Computed values

* InCl in #72: r2SCAN+rVV10 mass per unit volume 4.46 g/cc, cohesive energy per atom 2.96 eV atom⁻¹; vs experiment: InCl (P213): cohesive energy = 2.95 eV per atom; InCl (phase not stated): density = 4.19 g/cm³ (cubic)
* MgGe2W3O12 in #167: DFT (r2SCAN) ΔH_f -2.09 eV atom⁻¹
* Ca2Ni3O8 in C2/m: r2SCAN+U theoretical E_g^dir 1.44 eV
* ZnMnN2 in #1: DFT (r2SCAN) magnetization M 0.00 μB/atom
* Ag3AuRu2(SO4)6 in #2: DFT (r2SCAN) mass per unit volume 4.60 g/cc, cohesive energy per atom 4.15 eV atom⁻¹, DOS at E_F 0.142 per eV per atom
* Tl4MoO5(210) slab in #198: DFT (r2SCAN) surface energy σ 0.13 J/m2
* Li2HgSiO4 in #31: hybrid DFT (HSE06) theoretical band gap 3.02 eV
* Nb2VAl(100) slab in #225: r2SCAN+rVV10 surface energy σ 2.38 J/m2
* Ge3SiO8 in #152: DFT (r2SCAN) bulk elastic modulus 43 GPa
* Co9Ge2Si(123) slab in #71: DFT (r2SCAN) electron work function 4.88 eV
* YSiBO5 in #152: DFT (r2SCAN) mass per unit volume 4.13 g/cc, decomposition energy (negative if stable) 35 meV/atom, cohesive energy per atom 6.86 eV atom⁻¹
* Sr5Co2N4 in #130: DFT (r2SCAN) magnetization M 0.00 μB/atom